First-principles data

rutile IrO₂; r2SCAN+D3(BJ); energy of formation -0.9 eV per atom [observed: formation enthalpy -250 kJ/mol]